DFT results

1. amorphous InGaZnO4 (a-InGaZnO4), O atom (bonded to 3 In and 1 Ga; 3.44 Å from the defect) at interstitial H (charge -1; as a hydroxyl; nearest metals Ga at 2.5 Å, In at 2.6 Å, Zn at 2.8 Å, Zn at 2.9 Å and In at 3.1 Å): LAK on r²SCAN geometries (remark: such values missed their lab check; a learned potential made the glass; it may ionize in a larger cell; metals trap two of the electrons, and in HSE06 such forms are almost never as stable as charge +1) NQCC C_Q for ¹⁷O 2.69 MHz
2. amorphous In-Ga-Zn oxide (In:Ga:Zn = 2:1:1), O atom (bonded to 2 In and 1 Ga; 2.36 Å from the defect) at interstitial H (charge +1; as a hydroxyl; nearest metals Zn at 2.4 Å, Ga at 2.5 Å, In at 2.7 Å, Zn at 2.8 Å and Ga at 3.1 Å): LAK on r²SCAN geometries (remark: such values missed their lab check; a learned potential made the glass) NQCC C_Q for ¹⁷O 4.87 MHz
3. amorphous indium gallium zinc oxide with an atomic ratio of In:Ga:Zn = 5:1:3, O atom (of a hydroxyl; neighbours In at 2.24 Å (which has 6 O), In at 2.31 Å (5 O), In at 2.33 Å (6 O); H at 0.982 Å; 0.98 Å from the defect) at interstitial H (charge -1; as a hydroxyl; nearest metals In at 2.4 Å, In at 2.6 Å, In at 2.6 Å, Ga at 2.7 Å and In at 3.0 Å): LAK on r²SCAN geometries (remark: such values missed their lab check; a learned potential made the glass; the structure isn't a minimum in HSE06; it may ionize in a larger cell; metals trap two of the electrons, and in HSE06 such forms are almost never as stable as charge +1) NQCC C_Q for ¹⁷O -5.42 MHz, EFG asymmetry parameter η 0.38
4. amorphous indium gallium zinc oxide with an atomic ratio of In:Ga:Zn = 4:2:3, O atom (of a hydroxyl; neighbours Ga at 1.93 Å (which has 4 O), In at 2.28 Å (6 O); H at 1.010 Å; 1.01 Å from the defect) at interstitial H (charge +1; as a hydroxyl; nearest metals Ga at 2.4 Å, In at 2.7 Å, Ga at 2.8 Å, In at 2.8 Å and In at 2.8 Å): DFT-r2SCAN (remark: such values missed their lab check; a learned potential made the glass; the sign means little, as η is near 1) NQCC C_Q for ¹⁷O -4.02 MHz, EFG asymmetry parameter η 0.96
5. amorphous indium gallium zinc oxide with an atomic ratio of In:Ga:Zn = 1:1:2, O atom (neighbours Zn at 1.98 Å (which has 3 O), In at 2.08 Å (6 O), In at 2.16 Å (6 O); 3.37 Å from the defect) at an O vacancy (charge 0; the missing O was bonded to 1 In and 2 Zn; nearest metals In at 1.8 Å, Zn at 1.8 Å, Zn at 2.2 Å, Zn at 2.8 Å and In at 3.4 Å): DFT-r2SCAN (remark: such values missed their lab check; a learned potential made the glass) NQCC C_Q for ¹⁷O 3.10 MHz, EFG asymmetry parameter η 0.79
6. amorphous indium gallium zinc oxide with an atomic ratio of In:Ga:Zn = 3:1:1, O atom (bonded to 3 In and 1 Zn at 1.90 to 2.26 Å), quenched structure 2, no defects: r²SCAN with semicore states (remark: such values missed their lab check; a learned potential made the glass) NQCC C_Q for ¹⁷O -1.62 MHz
7. amorphous indium gallium zinc oxide with an atomic ratio of In:Ga:Zn = 4:1:1, O atom (bonded to 3 In and 1 Ga; 2.99 Å from the defect) at an O vacancy holding one H (charge +1; as H on metal; the missing O was bonded to 3 In and 1 Ga; nearest metals In at 2.2 Å, In at 2.3 Å, Zn at 2.8 Å, In at 2.8 Å and Ga at 3.3 Å): HSE06 on r²SCAN geometries (remark: such values missed their lab check; a learned potential made the glass) NQCC C_Q for ¹⁷O -2.19 MHz
8. indium gallium oxide (amorphous, 1 In per 1 Ga), O atom (bonded to 1 In and 2 Ga; 3.30 Å from the defect) at an O vacancy (charge +2; the missing O was bonded to 4 In; nearest metals In at 2.1 Å, In at 2.2 Å, In at 2.5 Å, In at 2.7 Å and Ga at 3.7 Å): LAK on r²SCAN geometries (remark: such values missed their lab check; a learned potential made the glass) NQCC C_Q for ¹⁷O 5.89 MHz
9. gallium zinc oxide (amorphous, 2 Ga per 1 Zn), O atom (bonded to 2 Ga and 1 Zn; 3.24 Å from the defect) at an O vacancy holding one H (charge -1; as H on metal; the missing O was bonded to 3 Ga; nearest metals Ga at 1.4 Å, Ga at 1.6 Å, Ga at 2.2 Å, Ga at 3.4 Å and Zn at 3.4 Å): HSE06 on r²SCAN geometries (remark: such values missed their lab check; a learned potential made the glass; metals trap two of the electrons, and in HSE06 such forms are almost never as stable as charge +1) NQCC C_Q for ¹⁷O 5.85 MHz
10. amorphous indium gallium zinc oxide with an atomic ratio of In:Ga:Zn = 1:3:6, O atom (bonded to 1 In and 3 Zn; 2.90 Å from the defect) at an O vacancy (charge +2; the missing O was bonded to 1 In and 2 Zn; nearest metals In at 2.3 Å, Zn at 2.6 Å, Zn at 2.9 Å, Zn at 2.9 Å and Zn at 3.1 Å): HSE06 on r²SCAN geometries (remark: such values missed their lab check; a learned potential made the glass) NQCC C_Q for ¹⁷O -1.55 MHz
11. amorphous indium gallium zinc oxide with an atomic ratio of In:Ga:Zn = 1:1:4, O atom (bonded to 1 In and 3 Zn; 3.70 Å from the defect) at interstitial H (charge +1; as a hydroxyl; nearest metals Zn at 2.4 Å, Zn at 2.4 Å, Zn at 2.5 Å, Zn at 2.7 Å and Zn at 2.8 Å): DFT-r2SCAN (remark: such values missed their lab check; a learned potential made the glass) NQCC C_Q for ¹⁷O 1.83 MHz, EFG asymmetry parameter η 0.89
12. amorphous In-Ga-Zn oxide (In:Ga:Zn = 1:2:1), O atom (bonded to 2 Ga and 2 Zn; 2.86 Å from the defect) at an O vacancy holding two H (charge +2; as one H on metal and a hydroxyl; the missing O was bonded to 1 In, 2 Ga and 1 Zn; nearest metals Ga at 1.7 Å, Ga at 2.2 Å, In at 2.4 Å, Zn at 2.5 Å and Zn at 3.6 Å): DFT-r2SCAN (remark: such values missed their lab check; a learned potential made the glass) NQCC C_Q for ¹⁷O 3.47 MHz, EFG asymmetry parameter η 0.75
13. amorphous Ga2O3 (a-Ga2O3), O atom (bonded to 3 Ga at 1.87 to 1.89 Å), quenched structure 3, no defects: r²SCAN with semicore states (remark: such values missed their lab check; a learned potential made the glass) NQCC C_Q for ¹⁷O 6.17 MHz